Computed values

Calculations on a C atom (in C6H13S; bonded to 2 H and 2 C; one of 4 alike) of reacted HexSH (split into C6H13S (on Ru) and H (on Ru)) on bare Ru(0001) (coverage 0.99 per nm²) with r2SCAN+rVV10 (remark: other products may be lower) yield a smallest bond length d(C–H) of 1.10 Å, a maximum bond distance r_max(C–H) of 1.11 Å, a length of the C–C bond of 1.52 Å and a height relative to the topmost heavy atom of the surface before adsorption of 3.3 Å. Calculations on a C atom (in C16H41HfN4; bonded to 2 H, N and C; C-N 1.49 Å, C-C 1.51 Å; one of 3 alike) of reacted Hf(NEt2)4 (turned into C16H41HfN4 (with H from the slab, on O)) on a-SiO2 functionalized with OH at 4.1 groups/nm² (adsorbate coverage of 0.34 per nm²) with r2SCAN+rVV10 (remark: one small patch, and a learned potential made the glass; the surface is metastable, as it has a lower form; other products may be lower) yield a smallest bond length d(C–H) of 1.09 Å, a maximum bond distance r_max(C–H) of 1.10 Å and a height relative to the topmost heavy atom of the surface before adsorption of 3.4 Å. Calculations on a C atom (bonded to 2 H and 2 C; C-C 1.51 to 1.52 Å) of intact adsorbed BuSH on bare Ir(111) slab (adsorbate coverage of 0.98 per nm²) with r2SCAN+rVV10 yield a smallest bond length d(C–H) of 1.10 Å, a maximum bond distance r_max(C–H) of 1.11 Å and a height relative to the topmost heavy atom of the surface before adsorption of 3.3 Å. With r2SCAN+rVV10, we obtain for a C atom (bonded to 3 H and N; one of 2 alike) of intact adsorbed SiMe3(NMe2) on hydroxylated monoclinic HfO2 (-111) facet with 2.3 terminal OH and 2.3 μ-OH groups per nm² (adsorbate coverage of 0.76 per nm²) a smallest bond length d(C–H) of 1.09 Å, a maximum bond distance r_max(C–H) of 1.10 Å, a bond distance R(C–N) of 1.49 Å and a height relative to the topmost heavy atom of the surface before adsorption of 1.4 Å. Calculations on a C atom (bonded to 3 H and N; one of 3 alike) of intact adsorbed NMe3 on bare Mo(110) (coverage 0.89 per nm²) with r2SCAN+rVV10 yield a smallest bond length d(C–H) of 1.09 Å, a maximum bond distance r_max(C–H) of 1.10 Å, a bond distance R(C–N) of 1.48 Å and a height relative to the topmost heavy atom of the surface before adsorption of 3.0 Å. With r2SCAN+rVV10, we obtain for a C atom (in C3H7Cl2Si; bonded to 3 H and C) of the adsorbed product of the step O-H* + Si(nPr)Cl3 → O-Si(nPr)Cl2* + HCl on (0001)-oriented α-Al2O3 with its surface hydroxylated to 15.3 bridging OH per nm² (adsorbate coverage of 0.73 per nm²) (remark: the product may have lower forms) a smallest bond length d(C–H) of 1.09 Å, a maximum bond distance r_max(C–H) of 1.10 Å, a length of the C–C bond of 1.52 Å and a height relative to the topmost heavy atom of the surface before adsorption of 3.2 Å.